*NH$_3$ → *NH$_2$ + *H on Ir(111) predosed with fluorine to 13.6 atoms nm⁻², surface cell area 1.03 nm² by harmonic transition-state theory on rev-vdW-DF2 (remark: this method missed its lab check on clean surfaces' barriers) -> log10 k$_f$(200 °C) in s⁻¹ -8.1, log10 k$_f$(300 °C) in s⁻¹ -4.3, log10 k$_f$(400 °C) in s⁻¹ -1.6, log10(k$_{rev}$/s⁻¹) at 300 °C, per site at unit coverages 6.6
dissociation of adsorbed cyclo[C(CH$_2$CH$_3$)CH$_2$CH$_2$CHCHCH] into cyclo[C(CH$_2$CH$_3$)CH$_2$CHCHCHCH]* and H* on Mo(110) by harmonic transition-state theory on optB88-vdW//rev-vdW-DF2 (remark: the same calculation in rev-vdW-DF2 missed its lab check on barriers) -> log10 k$_f$(200 °C) in s⁻¹ 11.9, log10 k$_f$(300 °C) in s⁻¹ 12.2, log10 k$_f$(400 °C) in s⁻¹ 12.3, log10(k$_{rev}$/s⁻¹) at 300 °C, per site at unit coverages 6.5, log10 of the reaction probability per incident gas molecule at 300 °C 0.0
the reaction HI* + O* → OH* + I* on Al/Co-terminated CoAl(110) by harmonic transition-state theory on optB88-vdW//rev-vdW-DF2 (remark: the same calculation in rev-vdW-DF2 missed its lab check on barriers; no saddle was found on the path) -> log10 of the forward rate constant in s⁻¹ at 200 °C, per site at unit coverages 12.4, log10 of the forward rate constant in s⁻¹ at 300 °C, per site at unit coverages 12.7, log10 of the forward rate constant in s⁻¹ at 400 °C, per site at unit coverages 12.9, log10(k$_{rev}$/s⁻¹) at 300 °C, per site at unit coverages 0.9
elementary step cyclo[C(CH$_2$CH$_3$)(SiI$_2$)CHCHCHCH]* → C5H4Et* + SiI$_2$* on the silicon-terminated CoSi$_2$(111) surface by harmonic transition-state theory on rev-vdW-DF2 (remark: this method missed its lab check on barriers) -> log10 k$_f$(200 °C) in s⁻¹ 6.0, log10 k$_f$(300 °C) in s⁻¹ 7.2, log10 k$_f$(400 °C) in s⁻¹ 8.1, log10(k$_{rev}$/s⁻¹) at 300 °C, per site at unit coverages 3.8
reaction N(CH3)2* → CH3NCH2* + H* on Si-terminated tetragonal MoSi2(112) precovered with 1.6 N(CH3)2 per nm², surface cell area 1.24 nm² by harmonic transition-state theory on optB88-vdW//rev-vdW-DF2 (remark: the same calculation in rev-vdW-DF2 missed its lab check on clean surfaces' barriers) -> log10 k$_f$(200 °C) in s⁻¹ 1.3, log10 k$_f$(300 °C) in s⁻¹ 3.3, log10 k$_f$(400 °C) in s⁻¹ 4.7, log10(k$_{rev}$/s⁻¹) at 300 °C, per site at unit coverages 6.2
elementary step N$_2$O* → NO* + N* on EtCp-covered Ru(0001) (1.9 EtCp nm⁻²), surface cell area 1.59 nm² by harmonic transition-state theory on r²SCAN+rVV10//rev-vdW-DF2 (remark: the same calculation in rev-vdW-DF2 missed its lab check on clean surfaces' barriers) -> log10 k$_f$(200 °C) in s⁻¹ 11.0, log10 k$_f$(300 °C) in s⁻¹ 11.3, log10 k$_f$(400 °C) in s⁻¹ 11.6, log10(k$_{rev}$/s⁻¹) at 300 °C, per site at unit coverages -4.9, log10 of the probability of reaction per impinging gas molecule at 300 °C, provided the layer does not block it 0.0
the reaction CH3C(CH3)NCHC* → CH3C(CH2)NCHC* + H* on Si-terminated NiSi2(111) by harmonic transition-state theory on RPBE//rev-vdW-DF2 -> log10 k$_f$(200 °C) in s⁻¹ 5.9, log10 k$_f$(300 °C) in s⁻¹ 6.9, log10 k$_f$(400 °C) in s⁻¹ 7.7, log10(k$_{rev}$/s⁻¹) at 300 °C, per site at unit coverages 8.8
reaction Mo((CH3)3CN)(N(CH3)2)2* → Mo(N(CH3)2)2* + (CH3)3CN* on Si-terminated Mo3Si(110) by harmonic transition-state theory on rev-vdW-DF2 (remark: this method missed its lab check on barriers) -> log10 k$_f$(200 °C) in s⁻¹ 4.7, log10 k$_f$(300 °C) in s⁻¹ 6.1, log10 k$_f$(400 °C) in s⁻¹ 7.1, log10(k$_{rev}$/s⁻¹) at 300 °C, per site at unit coverages -0.4
reaction cyclo[C(CF3)CHC(CF3)OSiO]* → SiOC(CF3)(CHC(CF3)(O))* on Rh(211) by harmonic transition-state theory on optB88-vdW//rev-vdW-DF2 (remark: the same calculation in rev-vdW-DF2 missed its lab check on barriers) -> log10 k$_f$(200 °C) in s⁻¹ 7.0, log10 k$_f$(300 °C) in s⁻¹ 8.0, log10 k$_f$(400 °C) in s⁻¹ 8.7, log10 of the reverse rate constant in s⁻¹ at 300 °C 8.9
*WOCl$_4$ + *H → *WOCl$_3$ + *HCl on W(110) by harmonic transition-state theory on rev-vdW-DF2 (remark: this method missed its lab check on barriers; the barrier may be far too high, as the path may not begin at the reactant's lowest pose; only an estimate, as no saddle converged) -> log10 of the forward rate constant in s⁻¹ at 200 °C, per site at unit coverages -7.3, log10 of the forward rate constant in s⁻¹ at 300 °C, per site at unit coverages -3.3, log10 of the forward rate constant in s⁻¹ at 400 °C, per site at unit coverages -0.6, log10(k$_{rev}$/s⁻¹) at 300 °C, per site at unit coverages 5.4
CHNH* → CH* + NH* on Si-terminated IrSi(011) (b < a < c) by harmonic transition-state theory on optB88-vdW//rev-vdW-DF2 (remark: the same calculation in rev-vdW-DF2 missed its lab check on barriers) -> log10 k$_f$(200 °C) in s⁻¹ -4.7, log10 k$_f$(300 °C) in s⁻¹ -1.6, log10 k$_f$(400 °C) in s⁻¹ 0.6, log10(k$_{rev}$/s⁻¹) at 300 °C, per site at unit coverages 11.3
H-transfer step from adsorbed CH$_3$N(CH$_2$)CH$_2$O to the Cu(111) surface, CH$_3$N(CH$_2$)CH$_2$O* → CH$_3$N(CH$_2$)CHO* + H* by harmonic transition-state theory on optB88-vdW//rev-vdW-DF2 (remark: the same calculation in rev-vdW-DF2 missed its lab check on barriers) -> log10 k$_f$(200 °C) in s⁻¹ 8.2, log10 k$_f$(300 °C) in s⁻¹ 9.2, log10 k$_f$(400 °C) in s⁻¹ 9.9, log10(k$_{rev}$/s⁻¹) at 300 °C, per site at unit coverages 6.1